[HSE06] Mg5ZnSe3Te3 (P3m1), -0.75% biaxial strain in the (11-20) plane: V/N = 28.9 Å³/atom
[GAM] tetragonal Al10Ni2NbTaTi2 (#139): theoretical electronic band gap = 0.00 eV
[PBEsol] tetragonal Mg4HgO5 (#139): V/N = 10.8 Å³/atom
[r²SCAN] NaCl-type PuSb, +2.25% biaxial strain in the (001) plane: average DOS within approximately ±0.2 eV of the Fermi level = 1.348 states/eV per atom, avg. Fermi velocity vF = 1.529 10⁵ m/s, electron spin polarization in an energy window around EF = 97.84 %, largest on-site spin moment = 4.950 Bohr magnetons, strain energy per atom = -10.80 meV/atom, mean in-plane stress σ∥ (positive = tensile) = 2.873 GPa; vs observed: unstrained PuSb (Fm-3m): ordered moment 0.63 μB (for Pu)
[PBEsol] monoclinic CaSr2Cl6 (#12): V/N = 27.2 Å³/atom
[r²SCAN] tetragonal SnInSb (#107) (remark: without LO-TO splitting): maximum zone-center phonon frequency (no LO-TO splitting) = 92 cm-1
[PET-OMat-S (machine-learned potential)] hexagonal Zn3Ga2RuSc3 (#189): bulk modulus B0 = 89 GPa
[rVV10] triclinic C27H22N2O (#2), at 3 GPa: d_max from C to its first coordination shell = 1.523 Å, volumetric strain = -12.05 %
[PBEsol] TaNbMn (Imma), spins alternating (110) planes: calculated density = 11.79 g/cm^3, average nearest-neighbor distance = 2.607 Å
[HSE06+D3(BJ)] trigonal V4S5Se2Te (#156): net spin moment = 0.35 μB per atom
[PET-MAD-S 1.6 (machine-learned potential)] YSc2In3N6 (Cm): V/N = 12.5 Å³/atom
[WC] cubic ReK2Cl6 (remark: not the ground state): net spin moment = 0.33 μB per atom
[HSE06] orthorhombic Cd3Mg2SeSTe3 (#20) (remark: doubtful: it includes the strain energy of another functional's geometry): enthalpy of formation = -0.81 eV atom⁻¹
[GW (G0W0@HSE06)] monoclinic C10H6O6 (#15): theoretical electronic band gap = 5.12 eV
[MACE-MPA-0 (machine-learned potential)] rhombohedral ZnSrC2O6 (#148): V/N = 12.1 Å³/atom
[LDA] tetragonal MnLi2Cl4 (#121), +0.8% biaxial strain in the (001) plane: V/N = 21.4 Å³/atom
[PBEsol+DMFT] monoclinic Al7Co2Mn2 (#12), +1% biaxial strain in the (001) plane: maximum long-time d-shell magnetic moment in the paramagnetic phase = 1.736 Bohr magnetons, largest instantaneous d-shell moment m_inst = 2.481 Bohr magnetons
[r2SCAN+D4] Sr2CaPBi (P4/mmm), at 6 GPa: V/N = 31.4 Å³/atom
[r2SCAN+D3(BJ)] orthorhombic NbMoS4 (#38): calculated density = 4.701 g/cm^3, average nearest-neighbor distance = 2.435 Å
[r2SCAN+D3(BJ)] triclinic C20H16Br2 (#2), +0.8% biaxial strain in the (001) plane: strain energy per atom = 0.090 meV/atom, mean in-plane stress σ∥ (positive = tensile) = 0.201 GPa
[rev-vdW-DF2] monoclinic Hf2TeOH2Br2 (#6): enthalpy of formation = -1.44 eV atom⁻¹
[TASK] C6HCl2N3O6 (C2), at 1.5 GPa (remark: doubtful): hole effective mass (harmonic mean over directions) = 5.035 m0
[LDA] rhombohedral AlGa2Ni4Y (#166) (remark: doubtful: it includes the strain energy of another functional's geometry): enthalpy of formation = -0.55 eV atom⁻¹
[r²SCAN] NiAlSn (F-43m): average DOS within approximately ±0.2 eV of the Fermi level = 0.323 states/eV per atom, avg. Fermi velocity vF = 9.943 10⁵ m/s, arithmetic mean of the Voigt and Reuss shear moduli = 56.87 GPa, polycrystalline Young's modulus (Hill) = 146.9 GPa, c11 = 192.6 GPa, c12 = 80.12 GPa